DFT results

At the HSE06 on r2SCAN geometries level, an O atom (neighbours Ga at 1.88 Å (which has 4 O), Zn at 1.89 Å (3 O), Zn at 2.07 Å (5 O); 2.48 Å from the defect) with the most spin in its sphere at interstitial H (charge 0; as H on metal; nearest metals Zn at 1.7 Å, Zn at 1.8 Å, Ga at 3.1 Å, Zn at 3.4 Å and Ga at 3.6 Å) in underdense amorphous InGaZnO₄ of density 5.53 g/cm³ (remark: a learned potential made the glass; the structure isn't a minimum in HSE06; this form is never the stable one in HSE06) shows an integrated s spin density within the atom's PAW sphere of 0.006 electrons and an on-site p spin magnetisation within the PAW radius of 0.262 electrons.